DFT results

## HfTi₂Pt₉ in P4/mmm, #123
DFT-r2SCAN results
d_NN(Pt–Pt): 2.77 Å
nearest-neighbour Ti–Pt distance: 2.77 Å
nearest-neighbour Hf–Pt distance: 2.79 Å

## LaScSe2 in R3m
DFT-r2SCAN results
nearest-neighbour Sc–Se distance: 2.70 Å
nearest-neighbour La–Se distance: 3.02 Å

## MgCr₂(PO₄)₂ in P1̄, #2
r2SCAN+U results
nearest-neighbour P–O distance: 1.49 Å
nearest-neighbour Cr–O distance: 1.96 Å
nearest-neighbour Mg–O distance: 1.96 Å

## La3Pd2CuAl3 in P-62m
DFT-r2SCAN results
nearest-neighbour Cu–Al distance: 2.65 Å
nearest-neighbour Pd–Al distance: 2.96 Å
nearest-neighbour La–Pd distance: 3.04 Å

## BaMgGe in P4/nmm, #129
DFT-r2SCAN results
nearest-neighbour Mg–Ge distance: 2.84 Å
nearest-neighbour Ba–Ge distance: 3.47 Å

## K₄CaNp₃O₁₂ in Im3̄m, #229
r2SCAN+U results
nearest-neighbour Np–O distance: 1.93 Å
nearest-neighbour Ca–O distance: 2.34 Å
nearest-neighbour K–O distance: 3.02 Å

## Pd₅GeBi in P4/mmm, #123
DFT-r2SCAN results
nearest-neighbour Pd–Ge distance: 2.50 Å
nearest-neighbour Pd–Bi distance: 2.86 Å

## Ba₂Pd₃Ag in R3̄m, #166
DFT-r2SCAN results
nearest-neighbour Pd–Ag distance: 2.83 Å
nearest-neighbour Ba–Pd distance: 3.30 Å

## CsCuPo in C2/m, #12
r2SCAN+rVV10 results
d_NN(Cu–Cu): 2.52 Å
nearest-neighbour Cu–Po distance: 2.68 Å
nearest-neighbour Cs–Cu distance: 3.38 Å

## C₁₆H₁₇NO₄SZn in P2₁, #4
r2SCAN+rVV10 results
nearest-neighbour H–C distance: 1.08 Å
nearest-neighbour C–O distance: 1.25 Å
nearest-neighbour N–C distance: 1.30 Å
d_NN(C–C): 1.36 Å
nearest-neighbour O–S distance: 1.53 Å
nearest-neighbour Zn–O distance: 1.95 Å

## Sr₃Cu₄Zn₂ in C2/m, #12
DFT-r2SCAN results
nearest-neighbour Cu–Zn distance: 2.49 Å
d_NN(Cu–Cu): 2.56 Å
nearest-neighbour Sr–Cu distance: 3.01 Å

## La₃Al₂Ge₂ in Immm, #71
DFT-r2SCAN results
nearest-neighbour Al–Ge distance: 2.54 Å
nearest-neighbour La–Ge distance: 3.21 Å
nearest-neighbour La–Al distance: 3.27 Å

## SrLaPd₂As₂ in P3̄m1, #164
DFT-r2SCAN results
nearest-neighbour Pd–As distance: 2.51 Å
nearest-neighbour La–As distance: 3.22 Å
nearest-neighbour Sr–Pd distance: 3.32 Å

## Hf2RhZn in P4/mmm
DFT-r2SCAN results
nearest-neighbour Hf–Rh distance: 2.81 Å
nearest-neighbour Hf–Zn distance: 2.85 Å

## Ag₆AuZn in Amm2, #38
DFT-r2SCAN results
nearest-neighbour Au–Zn distance: 2.82 Å
nearest-neighbour Ag–Au distance: 2.84 Å
d_NN(Ag–Ag): 2.86 Å

## Y2Cu4AgGa3 in P-4m2
DFT-r2SCAN results
nearest-neighbour Cu–Ga distance: 2.36 Å
nearest-neighbour Cu–Ag distance: 2.54 Å
nearest-neighbour Y–Ga distance: 3.11 Å

## La₇Y₃ in Immm, #71
DFT-r2SCAN results
nearest-neighbour La–Y distance: 3.36 Å
d_NN(La–La): 3.59 Å

## SrMnTaO₅ in C2/c, #15
r2SCAN+U results
nearest-neighbour Mn–O distance: 1.88 Å
nearest-neighbour Ta–O distance: 1.97 Å
nearest-neighbour Sr–O distance: 2.50 Å

## C₈H₉F₈N₄NiP in P4/nmm, #129
r2SCAN+rVV10 results
nearest-neighbour C–H distance: 1.08 Å
nearest-neighbour H–F distance: 1.12 Å
nearest-neighbour C–N distance: 1.33 Å
nearest-neighbour P–F distance: 1.61 Å
nearest-neighbour Ni–F distance: 2.02 Å

## LiP7 in I41/acd
DFT-r2SCAN results
d_NN(P–P): 2.20 Å
nearest-neighbour Li–P distance: 2.67 Å

## Fe₂ScTiO₆ in R3, #146
r2SCAN+U results
nearest-neighbour Ti–O distance: 1.91 Å
nearest-neighbour Fe–O distance: 2.00 Å
nearest-neighbour Sc–O distance: 2.03 Å

## Mg₆Pd₅Sb in Immm, #71
DFT-r2SCAN results
nearest-neighbour Mg–Pd distance: 2.68 Å
nearest-neighbour Mg–Sb distance: 2.92 Å

## Y₇InS₅ in Cmcm, #63
DFT-r2SCAN results
nearest-neighbour Y–S distance: 2.71 Å
nearest-neighbour Y–In distance: 3.09 Å

## La₄PdAl in P2₁/m, #11
DFT-r2SCAN results
nearest-neighbour La–Pd distance: 2.77 Å
nearest-neighbour La–Al distance: 3.24 Å